{"formula": "RuCo₂Cu", "sg": "P4/mmm, tetragonal", "case": "neutral Ru vacancy, 32-site supercell", "xc": "LDA", "density of states within about 0.4 eV of the Fermi level [states/eV per atom]": 1.456, "spin polarisation near the Fermi level [%]": -31.92, "net spin moment of the cell [μB]": 33.62, "largest spin moment on one atom [μB]": 1.613}
{"formula": "Ti₃PtO", "sg": "I4/mcm, tetragonal", "case": "neutral O vacancy, 40-site supercell", "xc": "BLYP", "density of states within about 0.4 eV of the Fermi level [states/eV per atom]": 1.035}
{"formula": "HfTa₂Si₂", "sg": "P4/mbm, tetragonal", "case": "neutral Ta vacancy, 30-site supercell", "xc": "SCAN+rVV10", "density of states within about 0.4 eV of the Fermi level [states/eV per atom]": 0.331}
{"formula": "Ti₄Mo₃Al₉", "sg": "P4/mmm, tetragonal", "case": "neutral Ti vacancy (site 2 of 3), 32-site supercell", "xc": "HSE06", "density of states within about 0.4 eV of the Fermi level [states/eV per atom]": 0.406}
{"formula": "TiNbAl₂", "sg": "P4/mmm, tetragonal", "case": "substitutional Ta impurity at the Nb site, substituted fraction x = 1/8", "xc": "r2SCAN", "density of states within about 0.4 eV of the Fermi level [states/eV per atom]": 0.561}
{"formula": "Mg4Pd5Cu", "sg": "P4/mmm", "case": "Ag substituting for Pd (next to 4 Cu, 4 Mg and 6 Pd), 1 in 20", "xc": "PBEsol", "density of states within about 0.4 eV of the Fermi level [states/eV per atom]": 0.310}
{"formula": "LaYSi₂", "sg": "Amm2, orthorhombic", "xc": "HISS+SOC", "density of states within about 0.4 eV of the Fermi level [states/eV per atom]": 0.518, "energy of mixing from LaSi and YSi in the Cmcm structure [meV/atom]": 38.54}
{"formula": "MnS2", "sg": "Pm", "case": "neutral H interstitial, 24-atom cell", "xc": "rVV10", "density of states within about 0.4 eV of the Fermi level [states/eV per atom]": 0.330, "spin polarisation near the Fermi level [%]": 9.08, "net spin moment of the cell [μB]": 0.735, "largest spin moment on one atom [μB]": 2.539}
{"formula": "WAu₉Sn₂", "sg": "P1, triclinic", "case": "middle dopant–dopant configuration", "xc": "HSE06", "density of states within about 0.4 eV of the Fermi level [states/eV per atom]": 0.363}
{"formula": "RuCo₂AlC", "sg": "P4/mmm, tetragonal", "case": "neutral Co on the Ru site, 30-site supercell", "xc": "PBEsol", "density of states within about 0.4 eV of the Fermi level [states/eV per atom]": 0.683, "spin polarisation near the Fermi level [%]": -13.00, "net spin moment of the cell [μB]": 4.025, "largest spin moment on one atom [μB]": 0.381}
{"formula": "SnGe₁₁", "sg": "R3, rhombohedral", "case": "substitutional As impurity at the Ge site (site 2 of 7), substituted fraction x = 1/44", "xc": "N12", "density of states within about 0.4 eV of the Fermi level [states/eV per atom]": 0.149}
{"formula": "Ag₂TcI₆", "sg": "R3̄, rhombohedral", "case": "neutral Ag vacancy, 36-site supercell", "xc": "r2SCAN+rVV10", "density of states within about 0.4 eV of the Fermi level [states/eV per atom]": 0.878}
{"formula": "LaCu₂O₄", "sg": "I4₁/a, tetragonal", "xc": "r2SCAN", "density of states within about 0.4 eV of the Fermi level [states/eV per atom]": 0.215, "spin polarisation near the Fermi level [%]": 79.74, "largest spin moment on one atom [μB]": 0.342}
{"formula": "Ba3Pt7B2", "sg": "C2/m", "case": "C substituting for B, 1 in 6", "xc": "EV93", "density of states within about 0.4 eV of the Fermi level [states/eV per atom]": 0.324}
{"formula": "CoNi2AgAl4", "sg": "P4/mmm", "xc": "HSE06", "density of states within about 0.4 eV of the Fermi level [states/eV per atom]": 0.214, "spin polarisation near the Fermi level [%]": -16.87, "largest spin moment on one atom [μB]": 1.425}
{"formula": "shandite-type Pd₃Tl₂S₂", "xc": "AM05", "density of states within about 0.4 eV of the Fermi level [states/eV per atom]": 0.540}